r2SCAN+rVV10 gives a cluster of 3 Mn atoms on a single layer of 1T-HfS2 (energetically best arrangement flat on the substrate) (remark: its magnetic state differs between methods; the flat form isn't level) a minimum Mn–Mn distance within the cluster of 2.62 Å, a d_min to surface S of 2.25 Å, a Q_Bader of the cluster of 2.05 e, a total Hirshfeld spin moment of the cluster of 3.3 μ_B and an E_adh (vs. isolated cluster at its as-adsorbed geometry, positive if bound) of 4.71 eV.
r2SCAN+rVV10 predicts that a supported Mn_2 cluster on a single layer of MoSe2 (most favorable stacked or standing-up configuration) has a minimum Mn–Mn distance within the cluster of 2.41 Å, a d_min to surface Se of 2.32 Å, a Q_Bader of the cluster of 0.78 e, a total Hirshfeld spin moment of the cluster of 1.7 μ_B and an E_adh (vs. isolated cluster at its as-adsorbed geometry, positive if bound) of 1.18 eV.
r2SCAN+rVV10 predicts that a 3-atom Mn cluster on H-terminated Ru(0001), H in fcc sites at full monolayer coverage (most favorable stacked or standing-up configuration) has a minimum Mn–Mn distance within the cluster of 2.60 Å, a d_min to surface H of 1.92 Å, a Q_Bader of the cluster of 1.35 e, a total Hirshfeld spin moment of the cluster of 4.6 μ_B and an E_adh (vs. isolated cluster at its as-adsorbed geometry, positive if bound) of 5.42 eV.
r2SCAN+rVV10 gives a 6-atom Mn cluster on bare TaC(100) (lowest flat-lying form) a minimum Mn–Mn distance within the cluster of 2.78 Å, a d_min to surface C of 2.04 Å, a Q_Bader of the cluster of 1.70 e, a total Hirshfeld spin moment of the cluster of 0.0 μ_B and an E_adh (vs. isolated cluster at its as-adsorbed geometry, positive if bound) of 12.95 eV.